First-principles data

orthorhombic PdGe, under 5 GPa | optPBE-vdW | D(E) averaged from about 0.2 eV below to about 0.2 eV above E_F: 0.255 states/eV per atom